First-principles data

According to DFT (r2SCAN), In3GaN4 (Pm) (+1% uniaxial strain along [010]) has a lattice constant a of 5.579 Å, a lattice constant b of 3.481 Å, a lattice constant c of 5.981 Å, a density of 6.722 g/cm³, a mean distance to the nearest neighbour of 2.054 Å and a shortest distance from Ga to its first shell of neighbours of 1.947 Å.
According to DFT-PBEsol, Ba₂RuTaO₆ (P4/mmm, tetragonal) has a lattice constant a of 4.055 Å, a lattice constant c of 8.044 Å, a density of 8.194 g/cm³, a mean distance to the nearest neighbour of 2.152 Å, a shortest distance from O to its first shell of neighbours of 1.962 Å and a longest distance from O to its first shell of neighbours of 2.060 Å.
According to DFT-PBE, InAl3P2As2 (Pm) (+2.4% biaxial strain in the (001) plane) has a lattice constant a of 7.171 Å, a lattice constant b of 4.143 Å, a lattice constant c of 6.968 Å, a density of 3.479 g/cm³, a mean distance to the nearest neighbour of 2.469 Å and a shortest distance from Al to its first shell of neighbours of 2.424 Å.
According to DFT (r2SCAN), SnMgSiGeN₄ (Cm, monoclinic) has a lattice constant a of 8.781 Å, a lattice constant b of 5.490 Å, a lattice constant c of 5.017 Å, a density of 4.921 g/cm³, a mean distance to the nearest neighbour of 1.846 Å and a β of the conventional cell of 123.2 °.
At the DFT-PBE level, Sc₂V₃Si₃ (Amm2, orthorhombic) shows a lattice constant a of 5.045 Å, a lattice constant b of 13.15 Å and a lattice constant c of 7.379 Å.
At the rVV10 level, ordered W₀.₅Mo₀.₅O₃ (Pm, monoclinic) (uniaxial [010] strain of -1.2%) shows a lattice constant a of 3.889 Å, a lattice constant b of 3.701 Å, a lattice constant c of 7.350 Å, a density of 6.061 g/cm³, a mean distance to the nearest neighbour of 1.787 Å and a shortest distance from Mo to its first shell of neighbours of 1.686 Å.
At the DFT-PBEsol level, Sc₂InN₃ (C2/m, monoclinic) shows a lattice constant a of 16.61 Å, a lattice constant b of 3.212 Å, a lattice constant c of 5.560 Å, a density of 5.851 g/cm³, a mean distance to the nearest neighbour of 2.234 Å and a β of the conventional cell of 109.1 °.
According to DFT-PBEsol, Ni (Fm-3m) has a lattice constant a of 3.464 Å, a density of 9.382 g/cm³, a mean distance to the nearest neighbour of 2.449 Å and a shortest distance from Ni to another atom of 2.449 Å. As measured, it has a = 3.52 Å and a density of 8.902 g/cm³ (99.95% pure).
At the rVV10 level, ordered Sn₀.₇₅Ge₀.₂₅O (Cm, monoclinic) shows a lattice constant a of 5.169 Å, a lattice constant b of 4.657 Å, a lattice constant c of 11.89 Å, a density of 5.718 g/cm³, a mean distance to the nearest neighbour of 2.101 Å and a β of the conventional cell of 91.49 °.
According to DFT-PBEsol, Ru3Ir (Imm2) (-1.6% biaxial strain in the (100) plane) has a lattice constant a of 2.729 Å, a lattice constant b of 8.403 Å, a lattice constant c of 4.603 Å, a density of 15.59 g/cm³, a mean distance to the nearest neighbour of 2.607 Å and a shortest distance from Ru to its first shell of neighbours of 2.605 Å.
At the DFT-PBEsol level, LaYS₃ (P3m1, trigonal) (uniaxial [112̄0] strain of -0.5%) shows a lattice constant a of 4.496 Å, a lattice constant c of 6.887 Å, a density of 4.481 g/cm³, a mean distance to the nearest neighbour of 2.759 Å, a shortest distance from Y to its first shell of neighbours of 2.662 Å and a longest distance from Y to its first shell of neighbours of 2.675 Å.
At the DFT-PBEsol level, C1b NiMnSb shows a lattice constant a of 5.816 Å, a density of 7.948 g/cm³, a mean distance to the nearest neighbour of 2.518 Å, a shortest distance from Mn to its first shell of neighbours of 2.518 Å and a longest distance from Mn to its first shell of neighbours of 2.518 Å. As measured, NiMnSb (F-43m) has a = 5.903 Å (C1b half-Heusler) and a density of 7530 kg/m³ (C1_b half-Heusler).